[DFT (r2SCAN)] Ta₂NbSb in P4₂/mmc, #131, Mo at the Nb position (Mo_Nb), 1/8 substitution: substitutional energy = 0.32 eV
[vdW-DF2] V10Si6C in P-31m, Nb substituting for V (site 3 of 3), 1 in 20 (remark: doubtful: it includes the strain energy of another functional's geometry): substitutional energy = -0.19 eV
[r2SCAN+D3(BJ)-ATM] chalcopyrite CdSiSb₂, vanadium at the Si position, 1/8 substitution (remark: doubtful): substitutional energy = 0.69 eV
[r2SCAN+D3(BJ)] TaW₃S₃Se₅ in P1, #1, Bi at the W position (Bi_W) (next to 1 S and 5 Se), 1/6 substitution: substitutional energy = 5.14 eV
[r2SCAN+rVV10] MnGaGe in P4/nmm, #129, Si at the Ge position (Si_Ge), 1/8 substitution (remark: doubtful: it includes the strain energy of another functional's geometry): substitutional energy = -0.17 eV
[SevenNet-l3i5 (machine-learned potential)] Pb4SnSeTe4 in R-3m, Ga substituting for Sn, 1 in 4: substitutional energy = 0.30 eV
[DFT (PBEsol)] Ti₃ZnC₂ MAX phase, Mg at the Ti position (Mg_Ti) (3-fold site), 1/24 substitution: substitutional energy = 2.20 eV
[MACE-MPA-0 (machine-learned potential)] SrAu₂Ag₂ in I4/mmm, #139, Pb at the Ag position (Pb_Ag), 1/10 substitution: substitutional energy = 0.02 eV